- SrVTeO6 [P-31c]: r2SCAN mean spins with what they induce (V) 1 μB
- Fe1 La1 P2 [P4/nmm]: r2SCAN (remark: With all its spins parallel, the crystal lies 4.5 meV per spin above this order in r2SCAN, which is far less than in the model. So its spins don't follow the model, and none of these values can be relied on) mean spins with what they induce (Fe) 2.49 μB